{"compound": "NbIn", "space_group": "I4/mmm, tetragonal", "system": "V_Nb (q = 0) center, 24-atom supercell, Nb-rich conditions", "method": "r²SCAN", "formation energy [eV]": 1.65}
{"compound": "Pd7Al", "space_group": "Fm-3m, cubic", "system": "V_Pd (q = 0) center (next to 2 Al and 10 Pd), 32-atom supercell, Al-rich conditions", "method": "BLYP", "remark": "doubtful: it includes the strain energy of another functional's geometry", "formation energy [eV]": -0.10}
{"compound": "SrLaTeSe", "space_group": "R3m, rhombohedral", "system": "V_Se (q = 0) center, vs. pure elements, 28 atoms/cell", "method": "GGA-PBEsol", "formation energy [eV]": 4.62}
{"compound": "BiGaSnTe", "space_group": "R3m", "system": "neutral Bi vacancy, 28-atom cell, from the pure elements", "method": "r²SCAN+D3(BJ)", "formation energy [eV]": 0.90}
{"compound": "Cd3STe2", "space_group": "P3m1", "system": "neutral Cd vacancy (site 4 of 6), 48-atom cell, from the pure elements", "method": "vdW-DF3-opt1", "remark": "doubtful: it includes the strain energy of another functional's geometry", "formation energy [eV]": 1.92}
{"compound": "Zr4TaNb3N8", "space_group": "Amm2", "system": "neutral Nb vacancy (site 1 of 3), 32-atom cell, from the pure elements", "method": "r²SCAN", "formation energy [eV]": 1.91}
{"compound": "La2Pd3Zn4Al", "space_group": "P-4m2, tetragonal", "system": "V_Pd (q = 0) center (5-fold site), vs. pure elements, 30 atoms/cell", "method": "HSE", "remark": "doubtful: it includes the strain energy of another functional's geometry", "formation energy [eV]": 1.67}
{"compound": "CsRbAgSb", "space_group": "P21/m, monoclinic", "system": "Ag_i (q = 0) center, vs. pure elements, 32 atoms/cell", "method": "PBEsol+D3", "remark": "doubtful: it includes the strain energy of another functional's geometry", "formation energy [eV]": 1.86}
{"compound": "Sn3GeSi10", "space_group": "Cm, monoclinic", "system": "V_Si (q = 0) center (site 6 of 10), vs. pure elements, 42 atoms/cell", "method": "GGA-PBEsol", "formation energy [eV]": 1.75}
{"compound": "In7GaP4As4", "space_group": "R3m, rhombohedral", "system": "P_i (q = 0) center, vs. pure elements, 48 atoms/cell", "method": "GGA-PBEsol", "formation energy [eV]": 2.30}
{"compound": "Ga2AlN3", "space_group": "P31m, trigonal", "system": "Al_i (q = 0) center, vs. pure elements, 36 atoms/cell", "method": "PET-OMat-S (machine-learned potential)", "formation energy [eV]": 6.93}
{"compound": "Sr2Au4Ga3Al", "space_group": "P-4m2, tetragonal", "system": "Ga_Au (q = 0) center (site 1 of 3), vs. pure elements, 30 atoms/cell", "method": "r²SCAN+D4", "remark": "doubtful: it includes the strain energy of another functional's geometry", "formation energy [eV]": 0.21}